DFT results

According to rMS-RPBEl, Mg3Zn3S2Se2Te2 [P1] (remark: doubtful: it includes the strain energy of another functional's geometry) has an energy of mixing from Zn3SSeTe and Mg3SSeTe in the Cm structure of 33.91 meV/atom.
According to r2SCAN+D4, MgZn5S2Se2Te2 [P1] has an energy of mixing from Zn3SSeTe and Mg3SSeTe in the Cm structure of 19.25 meV/atom.
At the HSE level, MgZn2SSeTe [P1] (remark: doubtful: it includes the strain energy of another functional's geometry) shows an energy of mixing from Zn3SSeTe and Mg3SSeTe in the Cm structure of 15.85 meV/atom.